CuPtZr4 (I422, no. 97) / PET-MAD-S 1.6 (machine-learned potential) / bulk modulus 107 GPa
Nb3W5 (Im-3m), neutral W vacancy (next to 8 W), 32-atom cell, Nb-rich / r2SCAN+rVV10 (remark: doubtful: it includes the strain energy of another functional's geometry) / formation energy 5.53 eV
ordered SnAs0.8P0.2 (I4/mmm, no. 139) / LDA / calculated band gap 0.00 eV
TiAu4 (C2/m), Pd substituting for Ti, 1 in 6 / r2SCAN / density of states within about 0.4 eV of the Fermi level 0.454 states/eV per atom